crystal	system	method	remark	result
SiH3 adsorbed on Mo(110) already carrying 2.9 (CH3)3CN adsorbates per square nanometre	in-plane cell area 1.75 nm²	r²SCAN+rVV10//rev-vdW-DF2	the same calculation in rev-vdW-DF2 missed its lab check on clean surfaces; an adsorbed state may be short-lived	energy of formation from SiH4(g) and H2(g) -2.24 eV
Al(N(CH3)2)Cl(ads) on NiAl(110) (Al/Ni-terminated)	-	rev-vdW-DF2	this method missed its lab check	E_f [Al(s)/CH4(g)/NH3(g)/HCl(g)/H2(g) references] -1.36 eV
atomic O adsorbed on Ru(0001) precovered with 2.9 C2H5 per nm²	1.02 nm² cell	RPBE//rev-vdW-DF2	the same calculation in rev-vdW-DF2 missed its lab check on clean surfaces; the search may have missed a lower arrangement of the layer	energy of formation from H2O(g) and H2(g) -0.11 eV; adsorption energy penalty vs. the clean surface (positive = weaker binding) 0.07 eV
NBN/Rh(211)	-	rev-vdW-DF2	this method missed its lab check	formation energy taking NH3(g), BH3(g) and H2(g) as reference states -1.22 eV